We ran MACE-MPA-0 (machine-learned potential) on Sc2Hf3C4B (R3m) and found that its mean atomic volume is 13.1 Å³ per atom.